Computed values

r2SCAN predicts that CuYCaSi (#216) has an E$_{form}$ of -0.39 eV atom⁻¹.
LDA gives ordered Mg$_{0.25}$Cd$_{0.75}$Te (#25) a V/N of 33.4 A^3/atom.
PBEsol gives Hf$_2$NSe (#160) a compression modulus of 177 GPa.
HSE06 predicts that Lu3ScIn4 (I4/mmm) has a speed of sound (longitudinal, polycrystalline) of 3.561 km/s, a transverse wave speed c$_T$ in a polycrystalline solid of 2.029 km/s and a θ$_D$^el of 231.1 K.
vdW-DF-C09 predicts that BaPdSn (P63/mmc) has a V/N of 29.4 A^3/atom.
PBEsol predicts that GaLiAg$_2$F$_6$ (#225) has a polycrystalline Poisson's ratio ν (Hill average) of 0.330, a speed of sound (longitudinal, polycrystalline) of 4.315 km/s, a transverse wave speed c$_T$ in a polycrystalline solid of 2.173 km/s and a θ$_D$^el of 320.6 K.
PBEsol predicts that CaGa2Se4 (I422) has a low-frequency dielectric constant of 15.3.
r2SCAN predicts that CdZn3O4 (P-4m2) (+0.5% uniaxial strain along [001]) (remark: without LO-TO splitting) has a highest Γ-point phonon frequency of 541 cm-1.